Task: estimate the r²SCAN with independent particles and HSE06's gap, at 589 nm result for tetragonal MgMnTe2 (space group P-4m2, #115) (gap: HSE06, wavelength: 589, thickness: 200).
Answer: sub-direct-gap refractive index n(589 nm) 2.52 and birefringence Δn at 589 nm for a photon energy below the direct gap 0.041

Task: estimate the r2SCAN result for orthorhombic TiMo3 (space group Immm, #71).
Answer: plasma frequency anisotropy ω_p,mid/ω_p,max along the principal axes 0.95, flat-surface absorptance averaged over the solar spectrum 33 %, visible light transmission (VLT) at 10 nm film thickness 14 %, plasmonic FOM (−Re ε/Im ε) at 633 nm 0.11, optical reflectivity at a wavelength of 633 nm 63 % and difference in reflectivity between polarization directions at a wavelength of 633 nm 4 points

Task: estimate the phonons at Γ and the response to a field (r²SCAN+rVV10) result for orthorhombic BiScS3 (space group Pnma, #62) (temperature: 600, bands: hse06, carriers: holes, doping: 19).
Answer: zero-frequency dielectric constant ε(0) given to AMSET 26.1 and effective polar phonon energy 30 meV

Q: What does r2SCAN give for the (0001) surface plane of hcp palladium?
A: The WF is 5.26 eV.
In the lab, Pd (Fm-3m) shows a work function of 4.99 eV (Richardson value, thermionic emission).

Q: What does r2SCAN give for the (11-20) surface plane of hexagonal ZrTe (zirconium monotelluride) (space group P-6m2, #187)?
A: The WF is 3.65 eV.

Q: What does HSE06, of the electrons alone, at long wavelengths give for AgZn2InS4 (space group I-42m)?
A: The birefringence Δn is 0.019 and the index of refraction is 2.344.

Q: What does vdW-DF-cx give for orthorhombic Ca2LaIr (space group Cmcm, #63)?
A: The atomic volume is 29.9 Å3/atom.

Task: estimate the r²SCAN+rVV10 result for Li2ZnS2 (space group P3m1).
Answer: maximum thickness-extensional electromechanical coupling k_t² 14.7 %, highest longitudinal piezoelectric stress constant 0.93 C/m2, hydrostatic piezoelectric coefficient d_h 8.8 pC/N and minimum principal piezoelectric strain coefficient for a field along the polar axis 0.1 pC/N